Computed values

SrInGa [C2/m] | r²SCAN | real permittivity ε′ at 633 nm: 9.7 | ε″(633 nm): 29
C10H15N3O4 [Pc] | r2SCAN+rVV10 | shear modulus of elasticity: 5.1 GPa | elastic modulus (E): 13.8 GPa | Poisson coefficient: 0.35 | ρ: 1.44 g/cm^3 | bulk modulus B: 13.6 GPa | Ranganathan–Ostoja-Starzewski anisotropy index: 2.1